Calculated properties

When intermetallic NiPtAu2 in R3m is calculated with HSE, the calculated band gap E_g is 0.00 eV.

We ran r²SCAN+rVV10 on AgBaPoF in P4/nmm and found that its shortest Ba–F distance is 2.67 Å and its shortest Ag–Po distance is 2.96 Å.

When intermetallic WPd2Pt in P4mm is calculated with r²SCAN, the density of states at the Fermi level with spin-orbit coupling is 0.76 per eV per atom.

We ran r²SCAN on intermetallic Hf3Ir2Zn in Cmmm and found that its Hf 5d electron count per atom (filled states) is 3.1, its centre of gravity of the occupied Hf 5d states with respect to the Fermi energy is -3.26 eV, its Ir 5d electron count per atom (filled states) is 8.0, its centre of gravity of the occupied Ir 5d states with respect to the Fermi energy is -3.65 eV, its Zn 3d electron count per atom (filled states) is 9.9 and its centre of gravity of the occupied Zn 3d states with respect to the Fermi energy is -7.92 eV.

We ran r²SCAN on BaAlSn in P-6m2 and found that its unscreened free-carrier plasma energy ħω_p is 3.35 eV, its lowest bare plasma energy over all polarisations is 2.33 eV, its lowest volume plasmon energy E_p is 10.78 eV, its onset of interband transitions is 0.46 eV, its solar absorptance at zero transmittance is 58 % and its daylight transmittance of a 10 nm film is 29 %.

When SrEuO2H2I2 in Cm is calculated with HSE, the calculated lowest direct bandgap is 2.76 eV and the calculated SOC-corrected band gap is 2.44 eV.

When KMnP3O9 in R3 is calculated with r²SCAN+U, the energy separation to the next valence band of the same spin is 0.00 eV.

When the iron aluminum germanide Fe7Al4Ge6 in Im-3m is calculated with r²SCAN (remark: metallic, and in good metals electrons carry most of the heat), the B/G is 1.84, the longitudinal wave speed c_L is 5.90 km/s, the transverse acoustic velocity is 3.31 km/s, the average sound speed v_avg is 3.69 km/s, the Debye temp. is 462 K and the theoretical minimum κ_L is 1.2 W m-1 K-1.

We ran r²SCAN+rVV10 on Ni(C2H8N2)(C2O4) in C2/m and found that its elastic constant C46 is 4.7 GPa.

When Ti2Ni3Al in P4/mmm is calculated with r²SCAN, the formation energy is -0.46 eV per atom.

We ran r²SCAN on Sc12Cu5In in Immm and found that its EFG V_zz (In) is 5.15 ×10²¹ V/m², its (V_xx − V_yy)/V_zz at the In site is 0.53, its modulus of the indium nuclear quadrupole coupling e²Qq/h is 96.1 MHz and its maximum indium nuclear quadrupole resonance (NQR) frequency is 15.6 MHz.

When intermetallic Hg2InBi5 in Cm is calculated with r²SCAN+rVV10, the centre of gravity of the occupied Bi 6s states with respect to the Fermi energy is -10.87 eV, the Bi 6p electron count per atom (filled states) is 3.2 and the centre of gravity of the occupied Bi 6p states with respect to the Fermi energy is -2.72 eV.